Calculated properties

Formula & System & Method & Remark & d(Ge-Si) of the new bond, product [Å] \\
\hline
Cl-passivated Si(110) & reaction Ge2H6(g) + Cl* → GeH3* + GeH3Cl(g) (exchange with a surface group; the two bonds swap partners) at a surface Si atom, 1.25 nm² simulation cell & r2SCAN+rVV10 & includes the strain of a crowded layer & 2.44 \\